First-principles data

Sc5NCl8 (C2/m)
functional: DFT (r2SCAN)
Sc 3d orbital occupancy per atom: 1.6
occupied Sc 3d band center relative to the Fermi level: -3.41 eV
N 2p orbital occupancy per atom: 4.2
occupied N 2p band center relative to the Fermi level: -4.66 eV
Cl 3p orbital occupancy per atom: 5.4
occupied Cl 3p band center relative to the Fermi level: -5.95 eV

K2SnF6 (P-3m1)
functional: DFT (r2SCAN)
F 2p orbital occupancy per atom: 5.7
VBM-referenced center of mass of the occupied F 2p partial DOS: -0.99 eV